compound, symmetry, system, method, remark, result
rhombohedral C2GeSi7, "R3m, #160", -, PET-OMAD-S (machine-learned potential), -, lowest q = 0 optical phonon frequency ν_opt (minus sign if imaginary) 71.67 1/cm
monoclinic BiLuLi2Te4, "P2/m, #10", -, PET-OMAD-S (machine-learned potential), -, volume 27.7 Å³ per atom
monoclinic Al3In3N5Sb, "Cm, #8", -, optB88-vdW, -, density of states within about 0.4 eV of the Fermi energy 0.114 states/eV per atom
cubic CoVSi, "F-43m, #216", -, PET-OMat-S (machine-learned potential), -, longitudinal sound velocity vl (polycrystalline) 7.436 km/s; transverse acoustic velocity vT in polycrystalline form 4.082 km/s; Debye temperature (elastic) 572.2 K
rhombohedral Al2InScN4, "R-3m, #166", -, GGA-PBEsol, -, static dielectric constant 29.2
AlNiP, I4/mmm, -, GGA-PBEsol, -, enthalpy of formation -0.45 eV per atom
rhombohedral Sc3LaO6, "R3, #146", -, DD-r2SCANH, -, computed VBM–CBM gap 6.93 eV
Zr2Zn3Ga, Pmm2, -, HSE12s, -, density of states within about 0.2 eV of the Fermi energy 0.370 states/eV per atom
cubic Co3TaS4, "P-43m, #215", -, r²SCAN, "not the ground state; doubtful: the cells may be in different spin or electronic states, so their differences needn't come from the stated change", lowest q = 0 optical phonon frequency ν_opt (minus sign if imaginary) -695.2 1/cm
Mg5Hg3S8, P3m1, -, GGA-PBEsol, -, effective mass of electrons 0.14 m_0
tetragonal TlCs4Cl5, "I4, #79", +2.4% uniaxial strain along [100], GGA-PBEsol, -, static dielectric constant 10.1
orthorhombic Al4P3As, "Amm2, #38", -, WC, -, orientationally averaged effective hole mass (harmonic average) 0.319 m_0
tetragonal GaRbO2, "I-42d, #122", -, N12, -, enthalpy of formation -1.83 eV per atom
trigonal Hf3GeSn2, "P3m1, #156", -, LDA, -, density of states within about 0.2 eV of the Fermi energy 0.701 states/eV per atom
cubic AlNiRuMn, "F-43m, #216", +0.75% uniaxial strain along [001], r²SCAN, -, density of states within about 0.2 eV of the Fermi energy 0.396 states/eV per atom; Fermi-surface average of vF 1.978 10⁵ m/s; spin polarization near EF 75.73 %; maximum site-projected spin moment 3.490 μ_B; E_strain 0.434 meV/atom; applied uniaxial stress (σ > 0 for tension) 1.417 GPa
Cu3N, Pm-3m, "+3% uniaxial strain along [111], other dimensions held", MACE-MPA-0 (machine-learned potential), -, E_strain 5.128 meV/atom; applied uniaxial stress (σ > 0 for tension) 3.969 GPa